compound & case & theory & remark & r$_{min}$(Sb-Sb) within the cluster [Å] & shortest distance to a surface H atom [Å] & q$_B$(cluster) [e] & cluster-projected net spin moment, Hirshfeld scheme [μB] & E$_{adh}$ (vs. isolated cluster at its as-adsorbed geometry, positive if bound) [eV] \\
\hline
Sb_4 cluster on α-cristobalite SiO$_2$(101) (2.4 OSiMe3/nm², 2.4 OH/nm²) & lowest heaped or upright form & r²SCAN+rVV10 & may include a change of the surface itself & 2.82 & 3.09 & 0.07 & 0.0 & 0.44 \\